DFT results

* adsorbate-free Cu(100) surface, ordered monolayer of the amine C4H11N (R-NH2 → RNH2*, R = butyl), Γ = 4.51 molecules nm⁻², 2/cell: rev-vdW-DF2 (remark: not checked against measurements) work function of the uncoated surface 4.81 eV
* bare Mo(110), ordered monolayer of the carboxylic acid C3H6O2 (R-COOH → RCOO* + ½ H2, R = ethyl), 4.09 molecules per nm², 2 per cell: r2SCAN+rVV10 on rev-vdW-DF2 geometries (remark: not checked against measurements) work function of the uncoated surface 4.77 eV